DFT results

formula; system; theory; remark; result
Pt3S2Se3Te; 2D sheet; DFT-LDA; -; ionization potential 5.91 eV
tungsten disulfide; S-site Br (Br_S) in a sheet, 1 out of 24; DFT (PBE); doubtful; work function 3.89 eV